First-principles data

Task: estimate the r2SCAN+rVV10 result for the reaction Ru(dmbd)(CO)3 → C9H9O3Ru* + H* (by C-H scission; Ru(dmbd)(CO)3 = tricarbonyl(2,3-dimethylbutadiene)ruthenium) at a full inhibitor layer of acetylacetone (enol) (bound by Hacac → C5H7O2* + ½ H2; 2.5 per nm²), less one molecule per cell, on bare Ru(0001) (1.57 nm² cell) (remark: the inhibitors move aside, over an unknown barrier).
Answer: Bader charge of the reacting Ru atom at the transition state 0.09 e, Bader charge of the reacting C atom at the transition state -0.39 e and Bader charge of the reacting H atom at the transition state -0.05 e